Compound  Space group  System  Functional  Average distance from each atom to its closest neighbor [angstrom]  min. Mg–1NN distance [angstrom]  d_max from Mg to its first coordination shell [angstrom]
MgHg4Te5  I-4m2  +0.75% shear strain between [110] and [001]  PBEsol  2.810  2.787  2.791